r2SCAN with HSE06 band edges predicts that the PdCu/Si (001) metal-semiconductor junction (remark: this method failed its lab check) has an electron barrier height of 0.59 eV and a hole barrier height of 0.53 eV.

r²SCAN gives Ta3W on amorphous HfSiO4 (remark: a learned potential made the glass) a vacuum work function of the electrode cleaved from the insulator of 3.901 eV and a work per unit area to separate the interface without relaxation of 2.202 J/m2.

r2SCAN+rVV10 with HSE06 band edges predicts that P63/mmc Cr2AlC(0001) on P4/mbm KAlF4(001) (remark: this method failed a lab check: a barrier's change between two metals on one substrate) has an electron barrier height of 5.80 eV and a hole barrier height of 3.90 eV.

r2SCAN+rVV10 with HSE06 band edges predicts that the YbIn (100)/AlInAs₂ (001) [zincblende (100)] interface (remark: this method failed a lab check: a barrier's change between two metals on one substrate) has an electron barrier height of 0.34 eV and a hole barrier height of 1.06 eV.

r²SCAN predicts that S substituting for Ge at the NiGe(001)/Ge(001) interface (1.03 × 10¹⁴ atoms per square centimeter) (remark: the Fermi level reaches a band edge; an idealized interface; this method failed its lab check) has a Schottky barrier height for electrons, φBn of 0.39 eV and a Schottky barrier height to p-type material, φBp of -0.04 eV.

HSE06 + spin-orbit coupling gives the ZnTe/InAs₀.₆₂₅P₀.₂₅Sb₀.₁₂₅ heterojunction, (110) orientation, at the in-plane lattice constant of GaSb a valence-band edge of ZnTe above that of InAs₀.₆₂₅P₀.₂₅Sb₀.₁₂₅ of -0.173 eV, a theoretical bandgap of ZnTe of 1.953 eV and a theoretical bandgap of InAs₀.₆₂₅P₀.₂₅Sb₀.₁₂₅ of 0.309 eV.

r2SCAN+rVV10 with HSE06 band edges gives K₂S₃ (110)/MnTe (0001) a valence-band edge of K₂S₃ above that of MnTe of -1.19 eV and a conduction-band edge of K₂S₃ above that of MnTe of 0.12 eV.

r2SCAN with HSE06 band edges gives the V₂Ga₅/AlN (000-1) metal-semiconductor junction (remark: this method failed its lab check) an electron barrier height of 2.27 eV and a hole barrier height of 3.33 eV.